Simulation summary

According to r²SCAN, V$_6$PtAl (Pm$\bar{3}$) has a nearest neighbours (V–V) of 2.38 Å, a nearest neighbours (V–Al) of 2.67 Å and a nearest neighbours (V–Pt) of 2.67 Å.